Simulation summary

formula  symmetry  system  functional  third- to second-order force ratio F3/F2 in percent at classical thermal displacements  percentage contribution of four-phonon processes to the scattering of heat-carrying phonons  wave-like tunneling share of κL in percent
vanadia  Cc, #9  at T = 300 K  r²SCAN  15  19  24
Ca3Al2Si3O12 garnet  -  at T = 300 K  r²SCAN  13  3  13
wurtzite InN  P63mc  at 300 K  r²SCAN  17  10  0.00
Cu6CrO8  Pm-3, #200  at T = 600 K  r2SCAN+U  24  12  12